Calculated properties

We ran RPA@r2SCAN on monoclinic NaNO₂ [No. 5] (remark: doubtful: it includes the strain energy of another functional's geometry) and found that its formation energy per atom is -0.90 eV/atom. Experimentally, NaNO2 (Imm2) has a formation enthalpy of -85 kcal/mol (single crystal, 298 K).